Calculations on LiYZnAs2 in P3m1 with r2SCAN+rVV10 yield an E<sub>f</sub> of -1.07 eV per atom.
Calculations on cubic LiHf<sub>3</sub>H<sub>8</sub> in Pm-3m with r2SCAN meta-GGA yield a H s component of N(E<sub>F</sub>) of 0.007 per eV per atom of any kind.
Calculations on tetragonal Cs<sub>2</sub>GeI<sub>2</sub>Br<sub>4</sub> in P4/mmm with HSEsol yield a computed VBM–CBM gap of 0.50 eV.
Calculations on tetragonal CsGdTe<sub>4</sub> in P4/nbm with r2SCAN meta-GGA yield a density ρ of 5.80 g cm⁻³, an energy above the convex hull of competing phases of -15 meV/atom and a cohesive energy of 3.42 eV per atom.